| Formula | Symmetry | Case | Functional | Remark | Defect formation energy [eV] |
|---|---|---|---|---|---|
| Nb$_2$CrPt$_9$ | No. 123 | point defect V$_\text{Nb}^{0}$, 24-atom cell, from the pure elements | DFT (PBEsol) | - | 2.69 |
| Cd5ZnS5Te | Cm | neutral S vacancy (site 5 of 5), 36-atom cell, from the pure elements | PET-OMat-S (machine-learned potential) | - | 2.51 |
| Sr$_2$CaAg$_2$Al$_7$ | No. 12 | point defect Sr$_\text{i}^{0}$, 36-atom cell, from the pure elements | vdW-DF-cx | doubtful: it includes the strain energy of another functional's geometry | 2.31 |
| SnGeSi$_{14}$ | No. 8 | point defect V$_\text{Si}^{0}$ (site 13 of 14), 48-atom cell, from the pure elements | DFT (r2SCAN) | doubtful | 3.62 |
| Sb$_6$S$_2$Se$_4$Te$_3$ | No. 1 | point defect V$_\text{Se}^{0}$ (site 1 of 4), 30-atom cell, from the pure elements | r²SCAN+D3(BJ) | - | 1.35 |
| Nb2WCo9 | R3m | neutral Co vacancy (site 3 of 3), 36-atom cell, from the pure elements | DFT (PBEsol) | - | 2.12 |
| HfCu$_8$In$_3$ | No. 156 | point defect V$_\text{In}^{0}$ (next to 12 Cu and 4 In), 36-atom cell, from the pure elements | DFT (r2SCAN) | - | 0.35 |
| Pd5AuCu2 | I4/mmm | neutral Au vacancy, 32-atom cell, from the pure elements | vdW-DF2 | doubtful: it includes the strain energy of another functional's geometry | -0.44 |
| Mg$_{15}$Bi | No. 187 | point defect V$_\text{Mg}^{0}$ (site 4 of 5), 32-atom cell, Bi-rich | hybrid DFT (HSE06) | doubtful: it includes the strain energy of another functional's geometry | 0.52 |
| Mg$_3$Ir$_2$RhSn$_3$ | No. 189 | point defect Rh$_\text{i}^{0}$, 27-atom cell, from the pure elements | r²SCAN+SOC | doubtful: it includes the strain energy of another functional's geometry | 1.67 |
| Sr$_3$ScIn$_{12}$ | No. 123 | point defect In$_\text{Sr}^{0}$ (site 1 of 2), 32-atom cell, from the pure elements | PET-OMat-S (machine-learned potential) | - | 1.30 |
| TiPd$_8$ | No. 139 | point defect N$_\text{i}^{0}$, 27-atom cell, Pd-rich | DFT (r2SCAN) | - | 0.73 |
| Zr$_3$Pd$_5$ | No. 123 | point defect V$_\text{Zr}^{0}$ (14-fold site), 32-atom cell, Zr-rich | r²SCAN+SOC | doubtful: it includes the strain energy of another functional's geometry | 2.99 |
| Ba$_2$SrIn | No. 99 | point defect V$_\text{Sr}^{0}$, 32-atom cell, from the pure elements | DFT (r2SCAN) | - | 1.65 |
| Ca$_3$Cu$_2$Ni$_2$As$_4$ | No. 164 | point defect V$_\text{Cu}^{0}$, 33-atom cell, from the pure elements | OFR2 | doubtful: it includes the strain energy of another functional's geometry | 0.57 |
| TiMnRhSn | F-43m | neutral Ti vacancy, 32-atom cell, from the pure elements | DFT (PBEsol) | - | 3.32 |